## the reaction SiHBr* → SiBr* + H* on Si/Ti-terminated C54-TiSi2(131) (axes a < b < c)
RPBE//rev-vdW-DF2 results
remark: not checked against measurements
reaction energy (each species adsorbed separately): 0.82 eV

## 4H-SiC (P63mc), vacancy of C next to a vacancy of C, on the hexagonal site of C and the quasi-cubic site of C, net spin 0 μB at charge +2 and 1 μB at charge +1
DD-r2SCAN results
remark: such barriers missed their lab check, and real ones can be far lower
Marcus capture barrier (electron capture at charge +2): 1.13 eV
classical capture barrier from the configuration-coordinate curves (hole capture at charge +1): 0.45 eV
Marcus capture barrier (hole capture at charge +1): 0.29 eV